Computed values

1. AlCl₃ adsorption on AlN(0001) with F coverage of three quarters relative to the top Al atoms, 1.00 intact molecules per nm²: RPBE-D3//r2SCAN+rVV10 (remark: not checked against measurements; partly dissociated, with a bond stretched by over 18%; the slab has an unscreened polarization field; counts from the monomer, though the vapour can be largely dimers; at best metastable, as a reacted form is lower in r2SCAN+rVV10; a bond of the surface opens) adsorption energy (negative if bound) -3.12 eV